Computed values

monoclinic Cl₅CuNp (space group C2/c)
functional: r2SCAN+rVV10
NN Cu–Cl separation: 2.26 angstrom
NN Np–Cl separation: 2.59 angstrom

YSc$_5$Se$_6$ (space group C2/m, No. 12)
functional: DFT-r2SCAN
NN Sc–Se separation: 2.70 angstrom
NN Y–Se separation: 2.82 angstrom

KNbO$_3$ (space group P4mm, No. 99)
functional: DFT-r2SCAN
NN Nb–O separation: 1.85 angstrom
NN K–O separation: 2.78 angstrom

Ag2Mn2GeS6 (space group C2/m)
functional: DFT-r2SCAN
NN Mn–S separation: 2.37 angstrom
NN Ge–S separation: 2.38 angstrom
NN Ag–S separation: 2.46 angstrom

Hf$_2$CoSb (space group P2$_1$/m, No. 11)
functional: DFT-r2SCAN
NN Hf–Co separation: 2.60 angstrom
NN Co–Sb separation: 2.61 angstrom

Y$_2$Ag$_2$Zn$_{15}$ (space group R$\bar{3}$m, No. 166)
functional: DFT-r2SCAN
shortest Zn–Zn distance: 2.53 angstrom
NN Ag–Zn separation: 2.70 angstrom
NN Y–Ag separation: 3.06 angstrom

Zn$_2$InSb$_2$ (space group I4/mmm, No. 139)
functional: r2SCAN+rVV10
NN Zn–Sb separation: 2.72 angstrom
NN In–Sb separation: 3.46 angstrom

Sc3Ag2Zn3 (space group P-62m)
functional: DFT-r2SCAN
shortest Zn–Zn distance: 2.69 angstrom
NN Ag–Zn separation: 2.75 angstrom
NN Sc–Ag separation: 2.82 angstrom